Relaxed structures from a DFT study of these cases:
- an S vacancy with added 2 F near the interface of amorphous Al2O3 on monolayer MoS2
- an S vacancy near the interface of amorphous Al2O3 on monolayer MoS2

They can include metastable forms and reference structures, such as a clean host or a free molecule. Learned potentials proposed many of the starting structures, and made any amorphous part.

A periodic cell (Al60F2H8Mo16O94S31, charge -4), relaxed in r2SCAN+rVV10:
211
Lattice="12.6898 0 0 0 10.9897 0 0 0 19.6064" pbc="T T T"
S 1.849 4.543 1.409
S 5.07 4.587 1.446
S 0.229 7.346 1.382
S 3.471 7.297 1.368
S 6.673 7.329 1.445
S 0.268 1.812 1.542
S 3.486 1.806 1.486
S 6.638 1.818 1.481
S 9.807 1.829 1.501
S 8.221 4.579 1.488
S 11.382 4.575 1.467
S 9.787 7.34 1.483
S 8.209 10.076 1.495
S 11.375 10.075 1.507
S 2.013 9.994 1.607
S 4.993 10.009 1.558
Mo 1.831 6.447 2.846
Mo 5.063 6.495 2.932
Mo 0.28 3.673 3.031
Mo 3.46 3.679 2.993
Mo 6.637 3.662 3.029
Mo 9.808 3.674 3.042
Mo 8.22 6.411 3.041
Mo 11.394 6.422 3.005
Mo 0.276 9.111 3.025
Mo 1.885 0.939 3.054
Mo 5.062 0.927 3.053
Mo 8.216 0.916 3.052
Mo 11.387 0.908 3.069
Mo 6.652 9.126 3.056
Mo 9.799 9.165 3.058
Mo 3.537 8.837 3.188
S 1.91 4.692 4.512
S 5.011 4.676 4.53
S 0.302 1.846 4.621
S 6.633 1.845 4.615
S 9.803 1.841 4.604
S 3.478 1.858 4.575
S 8.211 4.579 4.597
S 11.402 4.615 4.57
S 0.369 7.302 4.557
S 6.593 7.324 4.625
S 9.819 7.325 4.597
S 1.901 10.033 4.565
S 5.067 10.066 4.624
S 8.214 10.07 4.619
S 11.412 10.051 4.608
F 3.52 7.844 5.04
H 2.013 10.651 6.564
H 8.224 7.154 6.803
H 8.912 1.229 7.016
O 11.438 3.295 7.281
H 3.303 2.124 7.379
O 2.346 2.403 7.517
O 2.165 10.702 7.532
O 11.578 6.333 7.721
O 8.479 6.885 7.703
O 9.43 1.373 7.812
O 4.947 1.994 7.786
O 0.555 8.632 7.782
O 10.479 9.023 7.767
O 12.349 0.486 7.893
O 6.283 10.066 7.889
Al 11.165 1.801 8.004
O 6.71 4.559 7.979
O 3.888 4.71 8.093
O 1.01 5.068 8.101
Al 11.965 4.641 8.152
Al 0.661 6.866 8.248
O 2.503 7.213 8.184
Al 10.197 7.392 8.171
Al 2.261 9.002 8.225
F 4.014 9.192 8.244
Al 11.945 9.736 8.248
Al 1.364 1.124 8.392
Al 5.335 3.599 8.356
Al 5.755 0.593 8.485
Al 2.271 3.914 8.489
O 5.624 7.123 8.548
Al 7.105 6.082 8.602
Al 3.972 6.387 8.671
Al 5.718 8.894 9.05
O 7.081 1.394 9.316
O 0.647 2.578 9.363
Al 8.851 1.52 9.535
O 10.774 1.876 9.781
O 2.338 0.815 9.894
O 11.593 4.566 9.904
O 10.103 7.04 9.883
O 0.161 7.122 9.987
O 2.067 9.285 10.017
O 5.001 0.093 10.082
O 12.054 9.844 10.062
O 5.423 3.535 10.199
O 2.824 3.634 10.163
O 7.596 6.154 10.324
O 9.403 10.98 10.262
O 6.97 9.129 10.378
O 3.757 6.149 10.468
Al 3.371 10.477 10.492
O 8.311 2.767 10.732
Al 11.951 2.95 10.715
Al 11.5 6.16 10.717
O 4.558 8.681 10.654
Al 11.148 0.184 10.849
Al 6.525 2.244 10.824
Al 1.88 2.294 10.763
Al 0.538 8.65 10.861
Al 4.079 4.481 11.114
Al 8.272 10.013 11.128
Al 8.962 7.09 11.303
O 12.52 1.161 11.466
Al 3.445 7.584 11.5
Al 5.719 9.931 11.575
Al 6.854 5.634 11.812
O 9.288 8.762 11.845
O 0.678 3.267 11.881
O 7.137 0.169 11.982
O 10.216 6.06 12.08
O 1.77 7.857 12.076
Al 8.993 3.223 12.239
O 10.741 3.392 12.158
O 3.933 10.372 12.23
O 12.578 5.673 12.304
O 2.629 1.732 12.369
O 5.333 5.008 12.361
O 12.095 8.391 12.373
O 5.996 2.336 12.557
O 2.925 4.441 12.646
O 10.63 10.792 12.582
O 7.736 4.355 12.729
O 7.779 6.818 12.755
Al 0.729 1.647 12.952
Al 1.075 4.474 13.142
Al 11.034 4.882 13.134
O 6.231 9.068 13.11
Al 10.602 9.084 13.083
Al 0.506 7.151 13.164
O 4.059 7.226 13.188
O 8.857 1.829 13.273
Al 3.13 0.061 13.588
Al 7.117 1.25 13.581
O 1.36 0.078 13.72
Al 10.357 1.065 13.747
Al 3.196 2.813 13.736
Al 6.089 3.841 13.751
Al 3.512 5.676 13.944
Al 8.158 5.722 14.101
O 1.633 5.939 14.143
Al 4.89 8.526 14.066
O 12.014 1.599 14.159
O 1.483 2.95 14.27
O 9.669 4.73 14.318
O 12.229 4.39 14.409
O 9.492 8.624 14.491
O 3.798 1.345 14.624
O 4.343 3.96 14.558
O 12.125 7.151 14.715
Al 7.485 9.169 14.717
O 3.654 9.659 14.743
O 6.864 2.608 14.823
O 6.603 5.275 14.801
O 6.979 10.927 14.79
O 11.706 9.768 14.938
Al 0.288 10.953 15.09
O 9.807 0.459 15.262
O 5.999 8.329 15.43
Al 12.62 2.849 15.475
O 3.784 6.068 15.68
O 8.505 6.544 15.721
Al 0.042 5.65 15.755
Al 10.138 7.157 15.792
Al 12.565 8.393 16.02
Al 10.055 9.82 16.049
Al 9.9 4.354 16.076
O 1.202 9.595 16.058
O 0.53 1.274 16.29
O 10.816 2.841 16.308
Al 2.93 9.614 16.343
Al 4.114 1.449 16.369
Al 4.285 4.48 16.44
O 10.993 5.688 16.441
O 8.262 9.626 16.407
Al 7.086 0.03 16.647
Al 6.991 2.759 16.595
O 0.665 4.144 16.613
Al 7.07 5.503 16.572
Al 9.868 1.407 16.741
O 0.991 6.989 16.677
O 3.33 2.968 16.789
O 8.315 4.129 16.788
O 10.919 8.365 16.798
O 5.757 1.323 16.875
O 5.87 4.109 17.023
Al 2.724 6.708 16.973
O 3.038 0.219 17.139
O 8.167 1.452 17.149
Al 5.573 8.127 17.126
O 3.665 8.239 17.194
O 10.588 10.984 17.517
O 6.295 6.681 17.592
Al 1.414 0.775 17.714
Al 2.012 3.781 17.67
O 5.982 9.802 17.688
O 3.002 5.209 17.847
H 11.335 10.806 18.122
H 5.59 10.153 18.501
O 1.555 2.336 18.595
O 0.425 10.654 18.562
H 1.036 2.328 19.441
H 0.701 10.241 19.39

A periodic cell (Al60F2H8Mo16O94S31, charge -4), relaxed in r2SCAN+rVV10:
211
Lattice="12.6898 0 0 0 10.9897 0 0 0 19.6064" pbc="T T T"
S 5.075 4.522 1.31
S 6.699 7.356 1.317
S 5.107 10.116 1.337
S 3.49 1.805 1.432
S 6.667 1.81 1.402
S 9.849 1.833 1.444
S 1.86 4.582 1.42
S 8.258 4.576 1.39
S 11.425 4.578 1.435
S 0.274 7.328 1.422
S 3.431 7.329 1.4
S 9.83 7.36 1.4
S 8.261 10.094 1.412
S 11.397 10.09 1.448
S 0.297 1.839 1.541
S 1.946 10.002 1.514
Mo 5.106 6.391 2.77
Mo 3.506 3.674 2.942
Mo 6.652 3.658 2.921
Mo 8.231 6.431 2.916
Mo 6.643 9.182 2.933
Mo 1.92 0.91 3.008
Mo 5.098 0.883 2.978
Mo 8.245 0.923 2.976
Mo 11.403 0.898 3.035
Mo 0.323 3.693 3.04
Mo 9.828 3.679 2.977
Mo 1.817 6.409 2.984
Mo 11.378 6.417 2.976
Mo 0.233 9.126 3.008
Mo 3.702 9.145 2.956
Mo 9.831 9.187 2.992
F 2.933 7.556 4.317
S 5.063 4.676 4.44
S 6.577 7.314 4.442
S 3.52 1.842 4.516
S 6.655 1.854 4.526
S 9.809 1.856 4.547
S 8.21 4.607 4.488
S 11.39 4.609 4.543
S 0.248 7.299 4.547
S 9.77 7.336 4.526
S 1.968 10.003 4.47
S 8.214 10.073 4.525
S 0.332 1.829 4.582
S 1.963 4.61 4.564
S 5.142 10.05 4.613
S 11.397 10.07 4.595
F 4.408 6.92 6.271
H 2.074 10.675 6.553
H 8.45 6.909 6.763
H 8.956 1.543 6.909
H 3.185 2.3 7.286
O 11.441 3.464 7.337
O 2.248 2.636 7.421
O 2.273 10.899 7.486
O 8.611 6.831 7.72
O 9.4 1.505 7.764
O 4.776 2.036 7.85
O 11.73 6.5 7.772
O 10.582 9.09 7.775
O 12.331 0.604 7.855
Al 4.163 6.556 7.868
O 6.757 4.532 8.025
O 3.999 4.795 8.005
O 0.773 8.861 7.95
Al 11.153 1.953 8.05
O 1.149 5.3 8.1
Al 12.093 4.793 8.182
Al 10.303 7.465 8.214
Al 1.313 1.31 8.265
Al 0.848 7.097 8.345
O 2.772 7.56 8.331
Al 12.031 9.841 8.272
Al 5.348 3.61 8.407
Al 2.402 4.136 8.408
Al 2.541 9.359 8.476
O 4.563 9.873 8.493
Al 7.198 6.06 8.612
O 5.741 7.144 8.574
Al 5.231 0.586 8.703
O 6.901 1.046 9.165
O 0.485 2.675 9.308
Al 8.646 1.396 9.41
Al 5.51 8.664 9.422
O 2.323 1.073 9.718
O 10.691 1.899 9.802
O 11.646 4.693 9.92
O 10.164 7.111 9.925
O 2.773 3.764 10.084
O 0.283 7.254 10.059
O 12.068 9.909 10.084
O 5.374 3.457 10.226
O 9.351 10.943 10.191
O 7.641 6.14 10.338
O 6.885 9.309 10.279
O 2.187 9.632 10.27
O 4.888 0.595 10.505
Al 1.752 2.485 10.632
O 3.726 6.152 10.628
O 8.071 2.532 10.673
Al 11.861 3.018 10.68
Al 11.092 0.225 10.815
Al 11.593 6.276 10.765
Al 6.244 1.938 10.86
Al 0.614 8.798 10.941
Al 3.177 0.131 10.951
O 4.665 8.588 10.953
Al 4.066 4.522 11.1
Al 8.227 10.029 11.121
Al 8.985 7.046 11.323
O 12.477 1.16 11.445
Al 3.445 7.515 11.627
O 0.622 3.279 11.844
Al 6.86 5.556 11.808
O 9.188 8.745 11.831
Al 5.665 9.906 11.794
O 7.095 0.116 12.052
O 2.594 1.643 12.134
Al 8.899 3.081 12.093
O 10.636 3.415 12.063
O 10.281 6.129 12.128
O 1.795 7.952 12.195
O 12.622 5.681 12.306
O 5.353 4.939 12.404
O 12.08 8.391 12.373
O 3.972 10.385 12.438
O 10.585 10.752 12.547
O 5.91 2.25 12.648
O 2.945 4.309 12.653
O 7.759 4.27 12.692
O 7.791 6.738 12.757
Al 0.738 1.583 12.885
Al 10.544 9.037 13.019
Al 1.09 4.428 13.125
Al 11.015 4.843 13.105
O 8.854 1.764 13.234
Al 0.52 7.152 13.176
O 6.267 8.975 13.227
O 4.058 7.136 13.319
Al 7.119 1.208 13.642
O 1.405 0.009 13.704
Al 10.353 1.01 13.741
Al 3.241 2.687 13.652
Al 6.093 3.776 13.762
Al 3.151 10.782 13.87
Al 3.534 5.551 13.987
O 12.028 1.525 14.125
Al 8.181 5.654 14.104
O 1.509 2.824 14.168
O 1.655 5.843 14.169
Al 4.966 8.344 14.205
O 9.697 4.701 14.325
O 12.249 4.318 14.35
O 9.517 8.593 14.486
O 4.344 3.851 14.582
O 3.758 1.243 14.656
O 12.191 7.132 14.723
O 6.632 5.207 14.814
Al 7.539 9.111 14.786
O 7.002 10.869 14.839
O 6.913 2.568 14.85
O 3.732 9.482 14.935
O 11.741 9.746 15.003
Al 0.322 10.912 15.085
O 9.812 0.42 15.261
Al 12.645 2.789 15.423
O 6.089 8.23 15.543
Al 0.116 5.607 15.703
O 3.816 5.972 15.729
O 8.535 6.5 15.725
Al 10.173 7.102 15.801
Al 12.605 8.352 16.048
Al 9.945 4.309 16.069
O 1.262 9.544 16.071
Al 10.109 9.784 16.065
O 0.586 1.239 16.258
O 10.855 2.789 16.286
Al 4.134 1.377 16.404
O 11.056 5.636 16.411
O 8.319 9.582 16.446
O 0.721 4.082 16.539
Al 4.313 4.384 16.471
Al 2.96 9.5 16.522
Al 7.03 2.705 16.62
Al 7.113 5.443 16.59
Al 9.894 1.368 16.741
O 1.046 6.936 16.691
Al 7.123 10.962 16.693
O 3.351 2.884 16.825
O 8.363 4.078 16.796
O 10.949 8.307 16.81
O 5.783 1.263 16.886
O 5.907 4.045 17.042
Al 2.765 6.615 17.03
O 3.063 0.153 17.204
O 8.198 1.404 17.18
Al 5.647 8.048 17.239
O 3.72 8.125 17.331
O 10.621 10.953 17.518
Al 1.422 0.738 17.71
Al 2.014 3.713 17.657
O 6.368 6.591 17.666
O 6.029 9.745 17.744
O 3.016 5.115 17.894
H 11.393 10.783 18.098
O 0.408 10.602 18.508
O 1.513 2.297 18.587
H 5.678 10.092 18.584
H 1.002 2.287 19.443
H 0.662 10.223 19.362

A periodic cell (Al60F2H8Mo16O94S31, charge -3, net moment 1 μB), relaxed in r2SCAN+rVV10:
211
Lattice="12.6898 0 0 0 10.9897 0 0 0 19.6064" pbc="T T T"
S 3.572 7.24 1.422
S 0.355 7.279 1.448
S 3.573 1.749 1.508
S 6.729 1.75 1.519
S 9.898 1.765 1.534
S 1.952 4.493 1.465
S 5.165 4.492 1.462
S 8.318 4.513 1.518
S 11.485 4.514 1.509
S 6.757 7.271 1.483
S 9.887 7.277 1.512
S 8.302 10.011 1.53
S 11.461 10.012 1.54
S 0.364 1.764 1.585
S 2.056 9.961 1.586
S 5.092 9.959 1.565
Mo 1.97 6.369 2.931
Mo 3.565 3.607 3.034
Mo 5.144 6.353 2.952
Mo 11.488 6.359 3.043
Mo 8.308 0.847 3.087
Mo 11.479 0.844 3.1
Mo 1.992 0.873 3.083
Mo 5.137 0.856 3.082
Mo 0.383 3.62 3.08
Mo 6.729 3.595 3.064
Mo 9.905 3.609 3.077
Mo 8.314 6.347 3.065
Mo 0.373 9.076 3.063
Mo 6.728 9.08 3.086
Mo 9.89 9.097 3.091
Mo 3.58 8.897 3.151
S 3.57 1.792 4.617
S 6.719 1.774 4.644
S 9.898 1.778 4.636
S 8.306 4.518 4.63
S 2.021 4.607 4.579
S 5.107 4.583 4.584
S 11.495 4.556 4.61
S 0.45 7.249 4.589
S 6.666 7.248 4.621
S 9.905 7.258 4.629
S 1.979 9.978 4.593
S 5.136 9.987 4.643
S 11.495 9.995 4.644
S 0.397 1.783 4.65
S 8.302 10.005 4.653
F 3.55 7.725 4.883
H 2.01 10.698 6.582
H 8.184 7.194 6.811
H 8.957 0.679 7.223
O 11.373 3.304 7.282
H 3.288 2.144 7.396
O 2.325 2.422 7.509
O 2.14 10.729 7.546
O 11.542 6.351 7.706
O 8.451 6.918 7.703
O 10.451 9.051 7.742
O 9.391 1.316 7.799
O 4.928 2.026 7.763
O 0.528 8.65 7.76
O 12.322 0.505 7.879
O 6.263 10.098 7.853
Al 11.117 1.799 7.995
O 6.678 4.598 7.958
O 3.858 4.737 8.075
Al 11.925 4.653 8.147
O 0.971 5.081 8.07
Al 0.63 6.88 8.238
O 2.471 7.229 8.167
Al 10.17 7.418 8.169
Al 2.231 9.018 8.227
F 3.987 9.197 8.198
Al 11.921 9.754 8.244
Al 5.309 3.632 8.343
Al 1.331 1.155 8.398
Al 5.733 0.624 8.468
Al 2.241 3.938 8.478
O 5.596 7.156 8.533
Al 7.074 6.114 8.604
Al 3.946 6.412 8.666
Al 5.683 8.936 9.033
O 7.054 1.414 9.318
O 0.617 2.607 9.352
Al 8.828 1.54 9.539
O 10.733 1.915 9.766
O 2.303 0.843 9.895
O 11.565 4.592 9.897
O 10.08 7.072 9.879
O 4.963 0.085 10.034
O 0.134 7.144 9.972
O 2.035 9.31 10.005
O 2.798 3.66 10.15
O 12.025 9.863 10.053
O 5.397 3.564 10.183
O 9.376 0.011 10.267
O 7.568 6.18 10.322
O 6.94 9.158 10.356
O 3.729 6.169 10.457
Al 3.336 10.504 10.484
O 4.524 8.698 10.64
O 8.287 2.8 10.722
Al 11.916 2.975 10.709
Al 11.474 6.185 10.714
Al 1.852 2.327 10.758
Al 6.506 2.286 10.816
Al 11.117 0.197 10.851
Al 0.51 8.668 10.856
Al 4.052 4.504 11.106
Al 8.238 10.034 11.125
Al 8.935 7.112 11.3
O 12.479 1.188 11.455
Al 3.419 7.601 11.493
Al 5.687 9.947 11.561
Al 6.826 5.663 11.812
O 9.254 8.784 11.841
O 0.649 3.289 11.871
O 7.1 0.189 11.971
O 10.189 6.083 12.073
O 1.744 7.879 12.064
Al 8.966 3.249 12.235
O 10.713 3.416 12.152
O 3.913 10.405 12.213
O 12.552 5.696 12.294
O 2.598 1.754 12.36
O 5.305 5.032 12.353
O 12.066 8.408 12.361
O 5.97 2.362 12.544
O 2.898 4.46 12.636
O 10.608 10.805 12.581
O 7.706 4.378 12.724
O 7.753 6.842 12.756
Al 0.699 1.667 12.941
Al 1.048 4.496 13.133
Al 11.006 4.907 13.127
O 6.203 9.085 13.094
Al 10.573 9.098 13.075
Al 0.482 7.172 13.156
O 4.031 7.244 13.178
O 8.829 1.847 13.259
Al 3.102 0.082 13.573
Al 7.087 1.268 13.567
O 1.332 0.098 13.711
Al 10.328 1.084 13.738
Al 3.167 2.833 13.725
Al 6.065 3.861 13.741
Al 3.486 5.695 13.933
Al 8.13 5.744 14.099
O 1.608 5.959 14.136
Al 4.866 8.543 14.053
O 11.987 1.617 14.153
O 1.455 2.971 14.261
O 9.642 4.753 14.312
O 12.201 4.414 14.4
O 4.319 3.979 14.546
O 9.471 8.637 14.487
O 3.773 1.364 14.61
O 12.103 7.176 14.706
Al 7.461 9.184 14.703
O 3.627 9.676 14.727
O 6.835 2.625 14.814
O 6.576 5.292 14.801
O 6.954 10.943 14.775
O 11.683 9.791 14.938
Al 0.26 10.981 15.082
O 9.78 0.478 15.253
O 5.977 8.337 15.413
Al 12.59 2.874 15.461
Al 0.015 5.676 15.744
O 3.761 6.085 15.672
O 8.477 6.563 15.722
Al 10.108 7.181 15.789
Al 12.539 8.418 16.009
Al 10.03 9.84 16.041
Al 9.875 4.377 16.067
O 1.174 9.628 16.068
O 0.507 1.304 16.285
Al 4.097 1.468 16.349
O 10.792 2.864 16.3
Al 2.906 9.633 16.328
Al 4.273 4.497 16.416
O 10.968 5.713 16.434
O 8.236 9.643 16.397
Al 7.066 0.051 16.627
Al 6.97 2.78 16.585
O 0.635 4.166 16.603
Al 7.049 5.526 16.57
Al 9.843 1.43 16.727
O 0.967 7.014 16.67
O 3.312 2.988 16.769
O 8.292 4.15 16.786
O 10.895 8.388 16.796
O 5.735 1.341 16.87
O 5.849 4.129 17.024
Al 2.699 6.725 16.959
O 3.025 0.237 17.133
O 8.143 1.473 17.142
Al 5.55 8.144 17.107
O 3.64 8.259 17.188
O 10.557 0.02 17.516
Al 1.993 3.802 17.633
O 6.273 6.705 17.597
Al 1.402 0.801 17.695
O 5.958 9.822 17.664
O 2.969 5.231 17.847
H 11.321 10.842 18.101
H 5.492 10.217 18.412
O 1.563 2.363 18.59
O 0.399 10.719 18.578
H 1.054 2.352 19.434
H 0.682 10.238 19.362

A periodic cell (Al60F2H8Mo16O94S31, charge -3, net moment 1 μB), relaxed in r2SCAN+rVV10:
211
Lattice="12.6898 0 0 0 10.9897 0 0 0 19.6064" pbc="T T T"
S 5.047 4.47 1.32
S 6.698 7.303 1.31
S 3.465 1.762 1.443
S 6.63 1.752 1.406
S 9.818 1.779 1.438
S 1.839 4.545 1.437
S 8.231 4.514 1.386
S 11.403 4.526 1.431
S 0.267 7.28 1.419
S 3.438 7.273 1.396
S 9.818 7.303 1.393
S 5.057 10.038 1.392
S 8.239 10.041 1.405
S 0.267 1.797 1.532
S 1.912 9.988 1.499
S 11.375 10.04 1.452
Mo 5.119 6.35 2.764
Mo 6.625 3.602 2.925
Mo 8.221 6.373 2.912
Mo 6.653 9.099 2.935
Mo 5.057 0.845 2.987
Mo 1.886 0.876 3.013
Mo 8.216 0.867 2.976
Mo 11.378 0.86 3.029
Mo 0.287 3.645 3.038
Mo 3.473 3.628 2.956
Mo 9.805 3.624 2.973
Mo 1.817 6.382 2.986
Mo 11.365 6.367 2.97
Mo 0.235 9.085 3.003
Mo 3.581 9.068 2.98
Mo 9.799 9.125 2.986
S 5.043 4.631 4.442
S 6.573 7.253 4.447
F 2.941 7.484 4.352
S 3.487 1.798 4.531
S 6.625 1.8 4.529
S 9.781 1.804 4.543
S 8.19 4.548 4.488
S 11.361 4.564 4.542
S 0.234 7.26 4.544
S 9.761 7.279 4.52
S 1.917 9.979 4.495
S 8.2 10.018 4.527
S 0.295 1.79 4.585
S 1.924 4.573 4.558
S 5.101 9.975 4.572
S 11.373 10.017 4.577
F 4.437 6.904 6.278
H 2.043 10.673 6.577
H 8.456 6.915 6.773
H 8.964 1.585 6.925
H 3.21 2.307 7.319
O 11.46 3.475 7.322
O 2.264 2.644 7.419
O 2.284 10.911 7.491
O 8.623 6.839 7.726
O 12.343 0.616 7.846
O 9.418 1.529 7.771
O 4.784 2.043 7.838
O 11.737 6.509 7.761
O 10.599 9.097 7.751
Al 4.178 6.56 7.885
O 0.784 8.873 7.938
O 6.762 4.545 8.015
O 4.006 4.799 8.002
Al 11.176 1.973 8.065
O 1.159 5.313 8.09
Al 12.103 4.805 8.183
Al 10.316 7.479 8.219
Al 1.323 1.323 8.272
Al 0.859 7.109 8.345
O 2.784 7.572 8.321
Al 12.042 9.852 8.273
Al 5.358 3.618 8.409
Al 2.408 4.146 8.413
Al 2.554 9.369 8.482
O 4.578 9.886 8.484
Al 7.208 6.067 8.621
O 5.756 7.157 8.575
Al 5.241 0.599 8.71
O 6.911 1.066 9.16
O 0.489 2.687 9.302
Al 8.657 1.413 9.417
Al 5.524 8.678 9.422
O 2.336 1.089 9.718
O 10.702 1.914 9.808
O 11.652 4.707 9.917
O 10.175 7.131 9.927
O 2.775 3.777 10.087
O 0.29 7.269 10.053
O 12.075 9.921 10.078
O 5.378 3.463 10.223
O 9.363 10.956 10.189
O 7.652 6.15 10.343
O 6.897 9.326 10.278
O 2.194 9.647 10.267
O 4.898 0.603 10.507
Al 1.756 2.496 10.635
O 3.744 6.165 10.611
O 8.078 2.549 10.676
Al 11.866 3.036 10.688
Al 11.104 0.237 10.817
Al 11.601 6.291 10.767
Al 6.255 1.95 10.866
O 4.672 8.604 10.948
Al 0.622 8.811 10.941
Al 3.184 0.145 10.954
Al 4.075 4.535 11.099
Al 8.238 10.046 11.122
Al 8.993 7.064 11.327
O 12.495 1.169 11.443
Al 3.456 7.524 11.619
O 0.627 3.293 11.844
Al 6.867 5.575 11.814
O 9.197 8.762 11.836
Al 5.672 9.925 11.789
O 7.103 0.137 12.047
O 2.601 1.655 12.136
Al 8.904 3.099 12.098
O 10.642 3.43 12.068
O 10.288 6.144 12.127
O 1.805 7.96 12.187
O 12.63 5.697 12.304
O 5.359 4.953 12.402
O 12.09 8.407 12.371
O 3.978 10.396 12.438
O 10.595 10.768 12.546
O 5.914 2.265 12.651
O 2.952 4.326 12.652
O 7.763 4.287 12.699
O 7.798 6.756 12.763
Al 0.747 1.595 12.887
Al 10.555 9.053 13.022
Al 1.096 4.443 13.124
Al 11.021 4.861 13.106
O 8.859 1.781 13.237
Al 0.529 7.167 13.174
O 6.274 8.994 13.222
O 4.065 7.147 13.314
Al 7.124 1.224 13.641
Al 3.249 2.701 13.649
O 1.411 0.022 13.71
Al 10.357 1.026 13.738
Al 6.102 3.792 13.76
Al 3.157 10.795 13.869
Al 3.538 5.566 13.985
O 12.035 1.538 14.126
Al 8.184 5.672 14.109
O 1.516 2.839 14.168
O 1.661 5.858 14.171
Al 4.971 8.36 14.194
O 12.254 4.335 14.349
O 9.703 4.723 14.328
O 9.525 8.605 14.489
O 4.353 3.865 14.581
O 3.764 1.256 14.656
O 12.197 7.149 14.721
O 6.636 5.221 14.822
Al 7.543 9.124 14.779
O 7.006 10.883 14.836
O 6.916 2.582 14.854
O 3.732 9.491 14.934
O 11.747 9.761 15.001
Al 0.321 10.935 15.084
O 9.816 0.432 15.258
Al 12.648 2.809 15.417
O 6.093 8.236 15.533
Al 0.121 5.626 15.699
O 3.821 5.981 15.733
O 8.538 6.515 15.733
Al 10.177 7.119 15.8
Al 12.609 8.37 16.044
Al 9.951 4.327 16.069
O 1.259 9.573 16.097
Al 10.11 9.797 16.063
O 0.59 1.262 16.259
O 10.86 2.806 16.285
Al 4.145 1.39 16.399
O 11.063 5.655 16.414
O 8.32 9.595 16.446
O 0.723 4.099 16.537
Al 4.333 4.393 16.453
Al 2.963 9.513 16.518
Al 7.04 2.723 16.621
Al 7.123 5.463 16.595
Al 9.898 1.384 16.733
O 1.051 6.956 16.69
Al 7.131 10.98 16.683
O 3.364 2.901 16.822
O 8.372 4.095 16.805
O 10.955 8.324 16.813
O 5.79 1.276 16.895
Al 2.768 6.626 17.027
O 5.916 4.062 17.054
O 3.075 0.166 17.213
O 8.204 1.419 17.182
Al 5.65 8.059 17.225
O 3.724 8.14 17.336
O 10.616 10.971 17.523
Al 2.024 3.732 17.636
Al 1.432 0.756 17.698
O 6.378 6.611 17.678
O 6.033 9.757 17.737
O 3.009 5.135 17.911
H 11.404 10.812 18.083
H 5.617 10.136 18.525
O 0.39 10.669 18.53
O 1.541 2.317 18.588
H 0.65 10.226 19.347
H 0.989 2.316 19.408
